Computed values

hybrid DFT (HSE06) predicts that ThCs₂O₃ in C2/m, #12 has a theoretical E_gap of 3.78 eV.
r²SCAN+U+rVV10 predicts that VLi₂Br₄ in Cmmm, #65 has a largest site-resolved magnetic moment of 2.58 Bohr magnetons, a spontaneous magnetization of 0.00 T and a ferromagnetic stabilization energy relative to the lowest competing magnetic order of -7 meV per magnetic atom.
DFT (r2SCAN) predicts that UO₂F₂ in R3̄m, #166 has a formation energy of -3.47 eV atom⁻¹. Experiment gives it a formation enthalpy of -1653.5 kJ/mol (single crystal, 298.15 K, solution calorimetry).
DFT (r2SCAN) gives IrScF₆ in Fm3̄m, #225 a bulk modulus of 112 GPa.
DFT (r2SCAN) gives VUC₂ in Pnma, #62 a mean atomic volume of 11.9 Å^3/atom.
evGW0 predicts that CaGe2O5 in P-1 has a theoretical E_gap of 5.80 eV.
DFT (r2SCAN) predicts that HfCdCu₂Te₄ in P4̄2m, #111 has a ρ of 6.39 g cm⁻³, a decomposition energy (negative if stable) of 33 meV per atom and a cohesion energy of 3.56 eV atom⁻¹.
DFT (r2SCAN) predicts that Ti3Cd5B4 in P-6m2 has a mean atomic volume of 14.3 Å^3/atom.
DFT (r2SCAN) gives CoSr₂O₄ in P2₁/m, #11 a formation energy of -2.26 eV atom⁻¹.
DFT (r2SCAN) gives Ni₂CuTeO₆ in C2/m, #12 a mean atomic volume of 11.4 Å^3/atom.
r²SCAN+U predicts that CrCoAc₂O₆ in R3̄, #148 has a ρ of 9.15 g cm⁻³ and a decomposition energy (negative if stable) of 10 meV per atom.
r²SCAN+rVV10 predicts that Ag₂BaS₂ in P3̄m1, #164 has a bulk modulus of 59 GPa.